Simulation summary

When AlZnLa in Imm2 ((001) biaxial strain, ε = +1%) is calculated with TM, the density of states within about 0.2 eV of the Fermi energy is 0.511 states/eV per atom.

We ran HSE06 hybrid DFT on cobalt carbodiimide in P6_3/mmc (ε_biax = -3% in the (0001) plane, all other strains zero) and found that its density of states within about 0.2 eV of the Fermi energy is 0.239 states/eV per atom, its strain energy E_s is 16.99 meV atom⁻¹ and its average in-plane stress (σ_xx + σ_yy)/2 (tensile > 0) is -11.08 GPa.

When Al4CoIr2 in R-3m is calculated with r2SCAN+rVV10, the density of states within about 0.2 eV of the Fermi energy is 0.513 states/eV per atom.

When Hf2MgC in R-3m is calculated with optB88-vdW, the density of states within about 0.2 eV of the Fermi energy is 0.452 states/eV per atom, the average electron speed at the Fermi level is 3.707 10⁵ m/s and the total energy with respect to the P63/mmc structure is -20.35 meV atom⁻¹.

We ran DFT (PBEsol) on Al3CuLa in I4mm (cell parameters taken from LaAuAl3) and found that its density of states within about 0.2 eV of the Fermi energy is 0.293 states/eV per atom, its direction-averaged ω_p is 4.124 eV, its intraband plasma frequency ω_p (E ∥ ab) is 4.354 eV, its unscreened plasma frequency along c is 3.618 eV, its orientationally averaged ρλ figure of merit is 20.63 10⁻¹⁶ Ω m² and its ab-plane ρ × λ is 18.96 10⁻¹⁶ Ω m².

When triiron silicide in Fm-3m (under uniaxial strain of -2.4% in the [110] direction) is calculated with r2SCAN+rVV10, the density of states within about 0.2 eV of the Fermi energy is 0.723 states/eV per atom, the average electron speed at the Fermi level is 4.010 10⁵ m/s, the spin polarization near E_F is -42.91 %, the largest local magnetic moment (spin contribution) is 2.654 Bohr magnetons, the strain energy E_s is 1.601 meV atom⁻¹ and the uniaxial tensile stress (negative in compression) is -1.307 GPa. When unstrained Fe3Si (D0_3 (AlFe3 type), Fm-3m) is measured, the ordered moment is 2.2 μB (for Fe, 0 K, C site).

When Mo3Si4 in I4/mmm is calculated with HSE06 hybrid DFT, the density of states within about 0.2 eV of the Fermi energy is 0.217 states/eV per atom.

When LaN2 in C2/c is calculated with HSE06 hybrid DFT, the density of states within about 0.2 eV of the Fermi energy is 0.463 states/eV per atom.

When In3Ti4 in P6/mmm is calculated with PBEsol+SOC, the density of states within about 0.2 eV of the Fermi energy is 0.554 states/eV per atom.

When VSi in P2_13 (cell parameters taken from WSi) is calculated with HSE06 hybrid DFT, the density of states within about 0.2 eV of the Fermi energy is 0.351 states/eV per atom.

We ran r2SCAN meta-GGA on La4Cu3Ge in Pmm2 and found that its density of states within about 0.2 eV of the Fermi energy is 1.070 states/eV per atom.

When Ta2RuAl3 in R-3m is calculated with r2SCAN meta-GGA, the density of states within about 0.2 eV of the Fermi energy is 0.694 states/eV per atom, the direction-averaged ω_p is 4.143 eV, the intraband plasma frequency ω_p (E ∥ ab) is 4.364 eV, the unscreened plasma frequency along c is 3.661 eV, the orientationally averaged ρλ figure of merit is 12.10 10⁻¹⁶ Ω m² and the ab-plane ρ × λ is 10.75 10⁻¹⁶ Ω m².

When HfRhCuSi2 in I-4m2 is calculated with r2SCAN meta-GGA, the density of states within about 0.2 eV of the Fermi energy is 0.415 states/eV per atom, the direction-averaged ω_p is 3.860 eV, the intraband plasma frequency ω_p (E ∥ ab) is 3.684 eV, the unscreened plasma frequency along c is 4.191 eV, the orientationally averaged ρλ figure of merit is 15.91 10⁻¹⁶ Ω m² and the ab-plane ρ × λ is 16.92 10⁻¹⁶ Ω m².

We ran DFT (PBEsol) on TiZr2NbN2 in Amm2 (cell parameters taken from HfZr2TiN2) and found that its density of states within about 0.2 eV of the Fermi energy is 0.463 states/eV per atom, its direction-averaged ω_p is 3.593 eV and its orientationally averaged ρλ figure of merit is 15.85 10⁻¹⁶ Ω m².

When AlCuNi2 in I4/mmm ((001) biaxial strain, ε = -1%) is calculated with HSE06 hybrid DFT, the density of states within about 0.2 eV of the Fermi energy is 0.214 states/eV per atom, the average electron speed at the Fermi level is 10.16 10⁵ m/s, the strain energy E_s is 1.003 meV atom⁻¹ and the average in-plane stress (σ_xx + σ_yy)/2 (tensile > 0) is -1.508 GPa.

We ran r2SCAN+rVV10 on ordered MoGe0.5Si1.5 in Amm2 and found that its density of states within about 0.2 eV of the Fermi energy is 0.074 states/eV per atom.